DFT results

When KIrZnH6 [#149] is calculated with r2SCAN shifted to the HSE06 gap + spin-orbit coupling, the photon energy at which the direct absorption coefficient reaches 1 μm⁻¹ is 4.26 eV, the calculated excess of the optical onset over the energy gap is 0.67 eV, the photon energy at which the direct absorption coefficient reaches 10 μm⁻¹ is 5.12 eV, the coefficient of direct absorption for 589 nm light is 0.00 per μm and the ideal solar cell efficiency for a 0.5 μm thick absorber with direct absorption only is 0.0 %.

We ran r2SCAN+U+rVV10 shifted to the HSE06 gap on Li2SrMnBr6 [#146] and found that its photon energy at which the direct absorption coefficient reaches 1 μm⁻¹ is 5.50 eV, its calculated excess of the optical onset over the energy gap is 0.42 eV, its photon energy at which the direct absorption coefficient reaches 10 μm⁻¹ is 5.63 eV, its coefficient of direct absorption for 589 nm light is 0.00 per μm and its ideal solar cell efficiency for a 0.5 μm thick absorber with direct absorption only is 0.0 %.

When Cs2Mn3Se4 [#72] is calculated with r2SCAN+rVV10 shifted to the HSE06 gap, the photon energy at which the direct absorption coefficient reaches 1 μm⁻¹ is 3.45 eV, the calculated excess of the optical onset over the energy gap is 0.16 eV, the photon energy at which the direct absorption coefficient reaches 10 μm⁻¹ is 3.89 eV, the coefficient of direct absorption for 589 nm light is 0.00 per μm and the ideal solar cell efficiency for a 0.5 μm thick absorber with direct absorption only is 1.5 %.

When C8H5F3O2 [P21/c] is calculated with r2SCAN+rVV10 shifted to the HSE06 gap, the photon energy at which the direct absorption coefficient reaches 1 μm⁻¹ is 4.53 eV, the calculated excess of the optical onset over the energy gap is 0.08 eV, the photon energy at which the direct absorption coefficient reaches 10 μm⁻¹ is 4.53 eV, the coefficient of direct absorption for 589 nm light is 0.00 per μm and the ideal solar cell efficiency for a 0.5 μm thick absorber with direct absorption only is 0.0 %.

When CsRb2YCl6 [#14] is calculated with r2SCAN+rVV10 shifted to the HSE06 gap, the photon energy at which the direct absorption coefficient reaches 1 μm⁻¹ is 6.77 eV, the calculated excess of the optical onset over the energy gap is 0.17 eV, the photon energy at which the direct absorption coefficient reaches 10 μm⁻¹ is 6.93 eV, the coefficient of direct absorption for 589 nm light is 0.00 per μm and the ideal solar cell efficiency for a 0.5 μm thick absorber with direct absorption only is 0.0 %.

We ran r2SCAN+U+rVV10 shifted to the HSE06 gap on NiCl2F2 [P4/mbm] and found that its photon energy at which the direct absorption coefficient reaches 1 μm⁻¹ is 3.84 eV, its calculated excess of the optical onset over the energy gap is 0.86 eV, its photon energy at which the direct absorption coefficient reaches 10 μm⁻¹ is 4.96 eV, its coefficient of direct absorption for 589 nm light is 0.00 per μm and its ideal solar cell efficiency for a 0.5 μm thick absorber with direct absorption only is 0.3 %.

We ran r2SCAN shifted to the HSE06 gap on AgH2F3 [C2/c] and found that its photon energy at which the direct absorption coefficient reaches 1 μm⁻¹ is 5.24 eV, its calculated excess of the optical onset over the energy gap is 0.92 eV, its photon energy at which the direct absorption coefficient reaches 10 μm⁻¹ is 7.50 eV, its coefficient of direct absorption for 589 nm light is 0.00 per μm and its ideal solar cell efficiency for a 0.5 μm thick absorber with direct absorption only is 0.0 %.

When LaI2Cl [#63] is calculated with r2SCAN+rVV10 shifted to the HSE06 gap, the photon energy at which the direct absorption coefficient reaches 1 μm⁻¹ is 3.86 eV, the calculated excess of the optical onset over the energy gap is 0.30 eV, the photon energy at which the direct absorption coefficient reaches 10 μm⁻¹ is 4.04 eV, the coefficient of direct absorption for 589 nm light is 0.00 per μm and the ideal solar cell efficiency for a 0.5 μm thick absorber with direct absorption only is 0.2 %.

When C10H12I2N2 [#2] is calculated with r2SCAN+rVV10 shifted to the HSE06 gap, the photon energy at which the direct absorption coefficient reaches 1 μm⁻¹ is 3.40 eV, the calculated excess of the optical onset over the energy gap is 0.11 eV, the photon energy at which the direct absorption coefficient reaches 10 μm⁻¹ is 3.87 eV, the coefficient of direct absorption for 589 nm light is 0.00 per μm and the ideal solar cell efficiency for a 0.5 μm thick absorber with direct absorption only is 1.6 %.

When La2Cu2O2SeS [#99] is calculated with r2SCAN shifted to the HSE06 gap, the photon energy at which the direct absorption coefficient reaches 1 μm⁻¹ is 2.91 eV, the calculated excess of the optical onset over the energy gap is 0.12 eV, the photon energy at which the direct absorption coefficient reaches 10 μm⁻¹ is 3.47 eV, the coefficient of direct absorption for 589 nm light is 0.00 per μm and the ideal solar cell efficiency for a 0.5 μm thick absorber with direct absorption only is 5.7 %.

When Rb2Ga2As2O7 [#164] is calculated with r2SCAN shifted to the HSE06 gap, the photon energy at which the direct absorption coefficient reaches 1 μm⁻¹ is 5.59 eV, the calculated excess of the optical onset over the energy gap is 0.05 eV, the photon energy at which the direct absorption coefficient reaches 10 μm⁻¹ is 5.64 eV, the coefficient of direct absorption for 589 nm light is 0.00 per μm and the ideal solar cell efficiency for a 0.5 μm thick absorber with direct absorption only is 0.0 %.

We ran r2SCAN+U shifted to the HSE06 gap on RbCeIn2Br6 [#146] and found that its photon energy at which the direct absorption coefficient reaches 1 μm⁻¹ is 4.19 eV, its calculated excess of the optical onset over the energy gap is 0.37 eV, its photon energy at which the direct absorption coefficient reaches 10 μm⁻¹ is 5.50 eV, its coefficient of direct absorption for 589 nm light is 0.00 per μm and its ideal solar cell efficiency for a 0.5 μm thick absorber with direct absorption only is 0.0 %.

We ran r2SCAN shifted to the HSE06 gap on InNbB2O6 [#31] and found that its photon energy at which the direct absorption coefficient reaches 1 μm⁻¹ is 3.57 eV, its calculated excess of the optical onset over the energy gap is 0.31 eV, its photon energy at which the direct absorption coefficient reaches 10 μm⁻¹ is 3.71 eV, its coefficient of direct absorption for 589 nm light is 0.00 per μm and its ideal solar cell efficiency for a 0.5 μm thick absorber with direct absorption only is 1.1 %.

We ran r2SCAN shifted to the HSE06 gap on K2Th(BO3)2 [#166] and found that its photon energy at which the direct absorption coefficient reaches 1 μm⁻¹ is 6.99 eV, its calculated excess of the optical onset over the energy gap is 1.44 eV, its photon energy at which the direct absorption coefficient reaches 10 μm⁻¹ is 7.19 eV, its coefficient of direct absorption for 589 nm light is 0.00 per μm and its ideal solar cell efficiency for a 0.5 μm thick absorber with direct absorption only is 0.0 %.

When C12H18Cl4N2OZn [#2] is calculated with r2SCAN+rVV10 shifted to the HSE06 gap, the photon energy at which the direct absorption coefficient reaches 1 μm⁻¹ is 5.49 eV, the calculated excess of the optical onset over the energy gap is 0.08 eV, the photon energy at which the direct absorption coefficient reaches 10 μm⁻¹ is 5.70 eV, the coefficient of direct absorption for 589 nm light is 0.00 per μm and the ideal solar cell efficiency for a 0.5 μm thick absorber with direct absorption only is 0.0 %.

When La3Ga5HfO14 [P321] is calculated with r2SCAN shifted to the HSE06 gap, the photon energy at which the direct absorption coefficient reaches 1 μm⁻¹ is 5.68 eV, the calculated excess of the optical onset over the energy gap is 0.10 eV, the photon energy at which the direct absorption coefficient reaches 10 μm⁻¹ is 6.35 eV, the coefficient of direct absorption for 589 nm light is 0.00 per μm and the ideal solar cell efficiency for a 0.5 μm thick absorber with direct absorption only is 0.0 %.

We ran r2SCAN+rVV10 shifted to the HSE06 gap on Rb2GaBS4 [#70] and found that its photon energy at which the direct absorption coefficient reaches 1 μm⁻¹ is 4.45 eV, its calculated excess of the optical onset over the energy gap is 0.52 eV, its photon energy at which the direct absorption coefficient reaches 10 μm⁻¹ is 5.32 eV, its coefficient of direct absorption for 589 nm light is 0.00 per μm and its ideal solar cell efficiency for a 0.5 μm thick absorber with direct absorption only is 0.0 %.

When K3PaNb2O9 [P-3m1] is calculated with r2SCAN shifted to the HSE06 gap, the photon energy at which the direct absorption coefficient reaches 1 μm⁻¹ is 3.88 eV, the calculated excess of the optical onset over the energy gap is 0.22 eV, the photon energy at which the direct absorption coefficient reaches 10 μm⁻¹ is 4.68 eV, the coefficient of direct absorption for 589 nm light is 0.00 per μm and the ideal solar cell efficiency for a 0.5 μm thick absorber with direct absorption only is 0.1 %.

When Mg30ZnMnO32 [#123] is calculated with r2SCAN+U shifted to the HSE06 gap, the photon energy at which the direct absorption coefficient reaches 1 μm⁻¹ is 6.24 eV, the calculated excess of the optical onset over the energy gap is 1.89 eV, the photon energy at which the direct absorption coefficient reaches 10 μm⁻¹ is 6.74 eV, the coefficient of direct absorption for 589 nm light is 0.00 per μm and the ideal solar cell efficiency for a 0.5 μm thick absorber with direct absorption only is 0.0 %.

When CoFe(PO4)2 [#11] is calculated with r2SCAN+U shifted to the HSE06 gap, the photon energy at which the direct absorption coefficient reaches 1 μm⁻¹ is 2.96 eV, the calculated excess of the optical onset over the energy gap is 0.13 eV, the photon energy at which the direct absorption coefficient reaches 10 μm⁻¹ is 3.04 eV, the coefficient of direct absorption for 589 nm light is 0.00 per μm and the ideal solar cell efficiency for a 0.5 μm thick absorber with direct absorption only is 5.3 %.

We ran r2SCAN shifted to the HSE06 gap on MgAl6O10 [#8] and found that its photon energy at which the direct absorption coefficient reaches 1 μm⁻¹ is 6.56 eV, its calculated excess of the optical onset over the energy gap is 1.03 eV, its photon energy at which the direct absorption coefficient reaches 10 μm⁻¹ is 7.97 eV, its coefficient of direct absorption for 589 nm light is 0.00 per μm and its ideal solar cell efficiency for a 0.5 μm thick absorber with direct absorption only is 0.0 %.

When C6H16N2O6 [#4] is calculated with r2SCAN+rVV10 shifted to the HSE06 gap, the photon energy at which the direct absorption coefficient reaches 1 μm⁻¹ is 6.27 eV, the calculated excess of the optical onset over the energy gap is 0.79 eV, the photon energy at which the direct absorption coefficient reaches 10 μm⁻¹ is 6.75 eV, the coefficient of direct absorption for 589 nm light is 0.00 per μm and the ideal solar cell efficiency for a 0.5 μm thick absorber with direct absorption only is 0.0 %.

When gallium trichloride [#12] is calculated with r2SCAN+rVV10 shifted to the HSE06 gap, the photon energy at which the direct absorption coefficient reaches 1 μm⁻¹ is 5.67 eV, the calculated excess of the optical onset over the energy gap is 0.05 eV, the photon energy at which the direct absorption coefficient reaches 10 μm⁻¹ is 6.17 eV, the coefficient of direct absorption for 589 nm light is 0.00 per μm and the ideal solar cell efficiency for a 0.5 μm thick absorber with direct absorption only is 0.0 %.

We ran r2SCAN+rVV10 shifted to the HSE06 gap on Li2Cd3Br8 [#12] and found that its photon energy at which the direct absorption coefficient reaches 1 μm⁻¹ is 4.14 eV, its calculated excess of the optical onset over the energy gap is 0.19 eV, its photon energy at which the direct absorption coefficient reaches 10 μm⁻¹ is 5.12 eV, its coefficient of direct absorption for 589 nm light is 0.00 per μm and its ideal solar cell efficiency for a 0.5 μm thick absorber with direct absorption only is 0.0 %.